Simulation summary

Formula & System & Method & Remark & e33 [C/m²] & e31 [C/m²] & e15 [C/m²] & Effective piezoelectric stress coefficient e31,f of a clamped film [C/m²] \\
\hline
wurtzite Al0.75Sc0.25N co-doped with Ca on 2.08% of cation sites and O on 2.08% of anion sites & stress-free, one quasi-random Al35Sc12CaN47O cell, single domain & r²SCAN+rVV10 & not checked against measurements & 2.30 & -0.73 & -0.30 & -1.96 \\
wurtzite GaN with In on 8.33% of the cation sites & stress-free, one quasi-random Ga44In4N48 cell, single domain & LDA & not checked against measurements & 0.86 & -0.48 & -0.33 & -0.71 \\
wurtzite AlN with Zn on 8.33% of the cation sites and Sn on 8.33% of the cation sites & stress-free, one quasi-random Al40Zn4Sn4N48 cell, single domain & r²SCAN+rVV10 & not checked against measurements & 1.57 & -0.63 & -0.36 & -1.10 \\
wurtzite-phase Al0.75Sc0.25N in which phosphorus occupies 4.17% of the anion positions & stress-free, one quasi-random Al36Sc12P2N46 cell, single domain & GGA-PBEsol & not checked against measurements & 2.14 & -0.66 & -0.26 & -1.72 \\